DFT results

## an O vacancy with added F near the interface of amorphous SiO2 on amorphous InGaZnO4 (model 2), 3.2 Å into the amorphous InGaZnO4 from interface 1
HISS results
remark: one site in one model; a nearby site is lower; a lower state of another sort isn't counted; a lower structure may be missing; includes a wider rearrangement of the stack; not checked against measurements
passivation reaction energy referenced to F2 molecules, with the Fermi level at mid-gap of amorphous InGaZnO4 (negative = exothermic): -5.12 eV
passivation reaction energy with HF as source and 1/2 H2 as by-product, EF at mid-gap of amorphous InGaZnO4 (negative if exothermic): -2.08 eV